DFT results

Task: estimate the PBE result for ordered Ga0.75Al0.25N (Pmc21).
Answer: largest N–ligand distance in the first coordination shell 1.989 Å